Calculated properties

r2SCAN predicts that Ga2Al3 (P4/mmm, no. 123) has a net magnetization of 0.00 μB per atom.
r2SCAN+rVV10 predicts that lanthanum tritelluride (Cmcm, no. 63) has a net magnetization of 0.00 μB per atom.